First-principles data

r²SCAN predicts that the calcium iridium silicide CaIrSi2 (space group Cmcm) has a density of electronic states at εF of 0.39 per eV per atom.
r²SCAN gives intermetallic MnAu2 (space group Cmcm) a density of electronic states at εF of 0.30 per eV per atom.